With ωB97M-V//ωB97X-D3(BJ), we obtain for the gas-phase unimolecular decomposition of the TeO₂Cl₂ cation to TeOCl₂ + O⁺ (remark: not checked against measurements) a 0 K dissociation energy of 4.63 eV. With ωB97M-V//ωB97X-D3(BJ), we obtain for the gas-phase dissociation SnMe2(vinyl)⁻ → SnMe2 + C2H3⁻ (remark: not checked against measurements) a 0 K dissociation energy of 3.01 eV. Calculations on the gas-phase dissociation MoOCl(OH)⁺ → MoOCl⁺ + OH with ωB97M-V//ωB97X-D3(BJ) (remark: not checked against measurements) yield a 0 K dissociation energy of 4.10 eV. Calculations on the gas-phase Cl-loss channel [ZrCl₃I]⁺ → [ZrCl₂I]⁺ + Cl with ωB97M-V//ωB97X-D3(BJ) (remark: not checked against measurements) yield a 0 K dissociation energy of 2.82 eV. With ωB97M-V//ωB97X-D3(BJ), we obtain for gas-phase elimination of an atomic hydrogen anion from RuHF₃⁻ to leave RuF₃ (remark: not checked against measurements) a 0 K dissociation energy of 4.70 eV. With ωB97M-V//ωB97X-D3(BJ), we obtain for the gas-phase dissociation Ru(acac)(CO)⁻ → Ru(acac)⁻ + CO (acac: acetylacetonato) (remark: not checked against measurements; a ground state's spin is unsure) a 0 K dissociation energy of 2.82 eV. Calculations on SiH₃(SH)⁻(g) → SiH₃(g) + SH⁻(g) with ωB97M-V//ωB97X-D3(BJ) (remark: not checked against measurements; the ion is at best metastable) yield a 0 K dissociation energy of 0.95 eV. Calculations on the gas-phase dissociation Co(acac)⁻ → Co + acac⁻ (acac: acetylacetonato) with ωB97M-V//ωB97X-D3(BJ) (remark: not checked against measurements) yield a 0 K dissociation energy of 1.53 eV. With ωB97M-V//ωB97X-D3(BJ), we obtain for the gas-phase dissociation AlMe2(OPh)⁺ → AlMe2 + OPh⁺ (remark: not checked against measurements) a 0 K dissociation energy of 5.22 eV. With ωB97M-V//ωB97X-D3(BJ), we obtain for the gas-phase dissociation Si(OEt)3⁺ → Si(OEt)2 + OEt⁺ (rearranged) (remark: not checked against measurements) a 0 K dissociation energy of 3.19 eV. Calculations on the dissociation of CoF(CO)₂⁺ into CoF(CO) and CO⁺ in the gas phase with ωB97M-V//ωB97X-D3(BJ) (remark: not checked against measurements) yield a 0 K dissociation energy of 6.69 eV. With ωB97M-V//ωB97X-D3(BJ), we obtain for the H₂O⁺ + In dissociation channel of gaseous In(OH₂)⁺ (remark: not checked against measurements) a 0 K dissociation energy of 7.57 eV. With ωB97M-V//ωB97X-D3(BJ), we obtain for the gas-phase Cl-loss channel [InCl(PH₃)]⁺ → [In(PH₃)]⁺ + Cl (remark: not checked against measurements) a 0 K dissociation energy of 1.40 eV. Calculations on the gas-phase unimolecular decomposition of the SiOF₂ cation to SiF₂ + O⁺ with ωB97M-V//ωB97X-D3(BJ) (remark: not checked against measurements) yield a 0 K dissociation energy of 7.34 eV. With ωB97M-V//ωB97X-D3(BJ), we obtain for the gas-phase dissociation GaMeCl2⁺ → GaCl2 + CH3⁺ (remark: not checked against measurements) a 0 K dissociation energy of 2.64 eV. With ωB97M-V//ωB97X-D3(BJ), we obtain for the gas-phase dissociation YMe3⁺ → YMe2 + CH3⁺ (remark: not checked against measurements) a 0 K dissociation energy of 4.78 eV. Calculations on the gas-phase dissociation TiCp(OMe)⁺ → TiCp⁺ + OCH3 with ωB97M-V//ωB97X-D3(BJ) (remark: not checked against measurements) yield a 0 K dissociation energy of 4.45 eV. Calculations on the gas-phase reaction Si₂H₄⁻ → Si₂H₃⁻ + H (parent molecule: disilene) with ωB97M-V//ωB97X-D3(BJ) (remark: not checked against measurements) yield a 0 K dissociation energy of 2.39 eV. Calculations on the gas-phase reaction NiCl(OH)⁻ → Ni(OH)⁻ + Cl with ωB97M-V//ωB97X-D3(BJ) (remark: not checked against measurements; a ground state's spin is unsure) yield a 0 K dissociation energy of 5.46 eV. With ωB97M-V//ωB97X-D3(BJ), we obtain for the gas-phase reaction PO₂F⁻ → PO₂⁻ + F (remark: not checked against measurements) a 0 K dissociation energy of 3.63 eV. With ωB97M-V//ωB97X-D3(BJ), we obtain for the gas-phase dissociation InMe(iBu)⁺ → In(iBu)⁺ + CH3 (remark: not checked against measurements) a 0 K dissociation energy of 2.46 eV. Calculations on the gas-phase dissociation ZrCl3(dmp)⁺ → ZrCl3 + dmp⁺ (rearranged) (dmp: 3-dimethylaminopropyl) with ωB97M-V//ωB97X-D3(BJ) (remark: not checked against measurements) yield a 0 K dissociation energy of 0.73 eV. With ωB97M-V//ωB97X-D3(BJ), we obtain for the gas-phase dissociation RhCp(thf)⁻ (in loosely held pieces) → RhCp⁻ + THF (thf: tetrahydrofuran) (remark: not checked against measurements; a ground state's spin is unsure) a 0 K dissociation energy of 0.27 eV. Calculations on Si(GeH₃)F₃⁻(g) → SiF₃⁻(g) + GeH₃(g) with ωB97M-V//ωB97X-D3(BJ) (remark: not checked against measurements) yield a 0 K dissociation energy of 0.96 eV. Calculations on the gas-phase dissociation P(OH)2⁻ (in loosely held pieces) → P(OH) + OH⁻ with ωB97M-V//ωB97X-D3(BJ) (remark: not checked against measurements; a ground state's spin is unsure) yield a 0 K dissociation energy of 2.94 eV. Calculations on the gas-phase dissociation GaCl3(NMe3)⁺ (in loosely held pieces) → GaCl2(NMe3) + Cl⁺ with ωB97M-V//ωB97X-D3(BJ) (remark: not checked against measurements) yield a 0 K dissociation energy of 8.46 eV. With ωB97M-V//ωB97X-D3(BJ), we obtain for the gas-phase dissociation InMe2(CF3)⁻ → InMe(CF3) + CH3⁻ (remark: not checked against measurements) a 0 K dissociation energy of 3.62 eV. With ωB97M-V//ωB97X-D3(BJ), we obtain for the gas-phase dissociation AlH2(OH)⁻ → AlH2⁻ + OH (remark: not checked against measurements; the ion is at best metastable) a 0 K dissociation energy of 4.42 eV. With ωB97M-V//ωB97X-D3(BJ), we obtain for the gas-phase dissociation SnMeF3⁺ → SnF3 + CH3⁺ (remark: not checked against measurements) a 0 K dissociation energy of 1.26 eV. Calculations on gas-phase elimination of an atomic bromine anion from WClBr₄⁻ to leave WClBr₃ with ωB97M-V//ωB97X-D3(BJ) (remark: not checked against measurements; far from the other functionals) yield a 0 K dissociation energy of 2.32 eV. With ωB97M-V//ωB97X-D3(BJ), we obtain for InCl₂(NiPr₂)⁻(g) → InCl₂(g) + NiPr₂⁻(g) (remark: not checked against measurements) a 0 K dissociation energy of 3.46 eV. With ωB97M-V//ωB97X-D3(BJ), we obtain for ZnCl(O₂CH)⁻(g) → ZnCl⁻(g) + O₂CH(g) (remark: not checked against measurements) a 0 K dissociation energy of 3.26 eV.